Simulation summary

With DFT-r2SCAN, we obtain for the (001) surface of FeCo3Ni3 [I4mm] an E_surf of 2.5 J/m2.
Calculations on praseodymium lead hydride (Pr₂PbH₂) [I4/mmm] (NM calculation) with DFT-r2SCAN yield a ΔH_f of -0.8 eV per atom.
With DFT-r2SCAN, we obtain for strontium aluminum nitride (Sr₃Al₂N₄) [Pnna] a magnetic moment of 0.0 Bohr magnetons per atom.
Calculations on SrIr2Al3 [Cmcm] with DFT-r2SCAN yield a ΔH_f of -0.8 eV per atom.
Calculations on the Sr-Sn compound Sr₂Sn [Pnma] (light: 638, lifetime: 1, gap: HSE06, bands: semilocal, shift: -0.09) with a photovoltaic cell's simulation (drift-diffusion from r2SCAN and HSE06, with an input set by hand) (remark: with an input set by hand) yield a monochromatic cell efficiency η at 638 nm of 3.03 %, a V_oc under 638 nm laser irradiation of 0.13 V, a short-circuit current density J_sc normalized to laser irradiance at 638 nm of 514 mA/W and a fill factor under 638 nm laser illumination of 46 %.
Calculations on yttrium copper oxide (YCu₂O₄) [C2/c] with r2SCAN+U yield a site magnetic moment (max.) of 0.64 Bohr magnetons, a magnetization of 0.00 T and a min(E_non-FM) − E_FM of -2 meV per magnetic atom.
Calculations on a C₆O₃N₆(001) slab [P2₁] with r2SCAN+D4 yield an E_surf of 0.1 J/m2.
Calculations on rubidium vanadium oxide (Rb₂V₃O₈) [P4bm] with r2SCAN+U yield a mass density of 3.38 g/cm³ and an E_hull (compound itself excluded from the hull) of -26 meV/atom.